Within r2SCAN, trigonal ScU3Co6Ge2 in P3m1 (remark: doubtful) is found to have a density of states within about 0.4 eV of the Fermi level of 0.953 states/eV per atom, a spin polarisation near the Fermi level of 30.89 %, a largest spin moment on one atom of 1.751 μB and an energy of mixing from U2Co3Ge and Sc2Co3Ge in the P63/mmc structure of 21.80 meV/atom.
a (1 0 0)-oriented tetragonal ordered In0.25Ga0.25Al0.5P surface in I-42m (13.9 Å film) was studied in r2SCAN, where its surface energy equals 1.24 J/m².
The Ga_Si defect (site 4 of 5) in orthorhombic ordered Ge0.125Si0.875 in Pmma (1 in 28) was studied in TM (remark: doubtful: it includes the strain energy of another functional's geometry), where its substitution energy equals 0.67 eV.
Within HISS, the (110) surface of RuNbO4 in I41md (7.2 Å film) is found to have an ionization potential of 7.92 eV.
A neutral Ca-on-Al antisite (site 2 of 4) in BaCa3Al8 in P3m1 (36-atom cell) was studied in r2SCAN, where its mean outward shift of the defect site's first shell of neighbours equals 0.124 Å and its largest shift of a host atom equals 0.144 Å.
Within rev-vdW-DF2, the Pt_Sc defect in NaCl-type ScSe (1 in 16) is found to have a density of states within about 0.4 eV of the Fermi level of 0.599 states/eV per atom.
Within r2SCAN+rVV10, tetragonal BaPd2GeAs in I4/mmm is found to have a volume of 20.7 Å³ per atom.
The B_C defect (site 1 of 4) in orthorhombic ordered Sn0.25Si1.25Ge0.5C in Pmm2 (1 in 16) was studied in r2SCAN, where its density of states within about 0.4 eV of the Fermi level equals 0.101 states/eV per atom.
The (001) surface of Ru2CoAl2 in I4/mmm (7.0 Å film) was studied in r2SCAN, where its density of states within about 0.2 eV of the Fermi level equals 0.326 states/eV per atom, its spin polarisation near the Fermi level equals -9.91 %, its largest spin moment on one atom equals 2.228 μB and its orbital moment of the most magnetic element equals 0.072 μB.
Hf5TaRu6 in Immm was studied in PBEsol, where its lowest optical phonon at the zone centre (negative if imaginary) equals 95.35 cm⁻¹.
A sheet of LiCN4H2O in P-1 (1 layer) was studied in HSE12, where its calculated smallest direct gap equals 5.962 eV.
The In_Cd defect (site 3 of 3) in monoclinic ordered Cd0.375Hg0.125Zn0.5S in Pm (1 in 6) was studied in r2SCAN, where its lattice constant a equals 6.922 Å, its lattice constant b equals 3.968 Å, its lattice constant c equals 13.37 Å, its mean distance from the doped site to its 4 nearest neighbours equals 2.482 Å and its change in volume per atom equals 0.962 %.